Simulation summary

* PtPdFe$_{2}$ (P4mm, tetragonal): PET-OMat-S (machine-learned potential) shear modulus (Hill average) 35.64 GPa, Young's modulus (Hill average) 99.81 GPa, elastic constant C11 241.0 GPa, elastic constant C12 88.62 GPa, elastic constant C13 170.4 GPa, elastic constant C33 194.5 GPa
* GaAl$_{4}$As$_{5}$ (Imm2, orthorhombic), [001] axis strained uniaxially by +0.5%: DFT (LDA) volume 22.5 Å³/atom
* lithium cesium tungstate (F$\bar{4}$3m, cubic): GW (G0W0@PBE) theoretical band gap 6.42 eV
* BaNi2Si2O7 (Cmcm): PBE+U largest spin moment on one atom 1.800 μB